| Compound | Space group | System | Theory | Density of states within about 0.4 eV of the Fermi energy [states/eV per atom] |
|---|---|---|---|---|
| Nb2AlC MAX phase | P6_3/mmc | Ge dopant on a Nb site, 1 in 16 | mBEEF | 0.376 |